formula & symmetry & case & method & net moment [μB/atom] \\
\hline
hexagonal GdZrPt$_{6}$ & P6$_{3}$/mmc & - & PBE+U & 0.9 \\
monoclinic MnFe$_{5}$Sn$_{2}$Ge$_{2}$ & Cm & [100] axis strained uniaxially by +2% & DFT (PBE) & 1.1 \\
Sc2Co3Pd3 & P63/mmc & - & DFT (PBE) & 0.5 \\
monoclinic Na$_{4}$FeO$_{3}$ & Cc & ferromagnetic order & WC & 0.5 \\
tetragonal Mg$_{2}$Mn$_{5}$GeC$_{2}$ & P4/mbm & - & DFT (PBE) & 0.9 \\
tetragonal Fe$_{8}$Co$_{7}$Ni & P4/mmm & +1% equibiaxial strain in (001) & DFT (PBE) & 2.2 \\
orthorhombic LuMnC$_{2}$ & Pnma & - & DFT (PBE) & 0.0 \\
MnFe2Co3Ni6 & Pmm2 & - & DFT (PBE) & 1.4 \\